Formula & Symmetry & System & Theory & Remark & Result \\
\hline
Mo$_3$Nb$_5$ (110) surface & P4/mmm, #123 & film 11.3 angstroms in thickness & HSE & - & calculated band gap 0.0 eV \\
Co$_2$La$_3$Si$_2$N$_3$ (100) surface & I4/mmm, #139 & film 7.5 angstroms in thickness & HSE & doubtful: it includes the strain energy of another functional's geometry & surface energy 1.6 J/m2 \\
RuMnCaP$_2$ & F222, #22 & - & GGA-PBEsol & - & density of states within about 0.4 eV of the Fermi level 0.672 states/eV per atom; spin polarisation near the Fermi level -30.63 %; largest spin moment on one atom 0.803 μB \\
Pd$_2$ZrSi$_2$ & I4/mmm, #139 & point defect Ge$_{Si}$, 1/10 substitution & optPBE-vdW & doubtful: it includes the strain energy of another functional's geometry & substitution energy 0.5 eV \\
Rh4Ni & I4/mmm & neutral Rh vacancy (next to 4 Ni and 8 Rh), 25-atom cell, Rh-rich & r²SCAN & - & defect formation energy 1.7 eV \\
GeHfO$_3$ & R3m, #160 & point defect Ta$_{Hf}$, 1/9 substitution & B3LYP & - & calculated widest gap near the Fermi level 3.173 eV; calculated gap between filled and empty levels 2.062 eV; net spin moment of the cell 1 μB; largest spin moment on one atom 0.431 μB \\
AlTa$_4$Si (100) surface & I422, #97 & film 9.3 angstroms in thickness & HSE12s & - & density of states within about 0.2 eV of the Fermi level 0.643 states/eV per atom \\
Zn$_2$HgMgSe$_2$S$_2$ & Cm, #8 & - & HSE & - & volume 24 Å³/atom \\
Ti6Cu5Al & P4mm & neutral Cu vacancy (site 1 of 5), 48-atom cell & GGA-PBEsol & - & density of states within about 0.4 eV of the Fermi level 0.607 states/eV per atom \\
KCs$_4$H$_5$ & R$\bar{3}$m, #166 & - & PET-OMat-S (machine-learned potential) & without LO-TO splitting & top optical phonon 653 cm-1 \\
Co2ZnGe & P4/mmm & (110) surface, 10.0 Å film & optB86b-vdW & - & work function 5.0 eV \\
MgHfZrAg & P4mm & (110) surface, 6.7 Å film & GGA-PBEsol & - & work function 3.8 eV \\
Ba$_3$SiCl$_2$ & Immm, #71 & - & PET-OMAD-S+D3(BJ) (machine-learned potential) & - & shear modulus (Hill average) 14.53 GPa; Young's modulus (Hill average) 36.48 GPa; Poisson's ratio (Hill average) 0.255; longitudinal speed of sound in a polycrystal 3.186 km/s; transverse speed of sound in a polycrystal 1.827 km/s; elastic Debye temperature 189.4 K \\
Au$_3$Mg$_4$As (10$\bar{1}$0) surface & R$\bar{3}$m, #166 & film 5.3 angstroms in thickness & MS-B86bl & doubtful: it includes the strain energy of another functional's geometry & surface energy 0.7 J/m2 \\
Sn$_3$P$_2$Se$_6$ & P$\bar{3}$, #147 & - & TM & - & volume 27 Å³/atom \\
ZrCs$_2$Br$_5$I & I4mm, #107 & point defect K$_{Cs}$, 1/8 substitution & r²SCAN & - & lattice constant a 7.856 Å; lattice constant c 11.17 Å; mean distance from the doped site to its 12 nearest neighbours 3.894 Å; change in volume per atom -1.079 % \\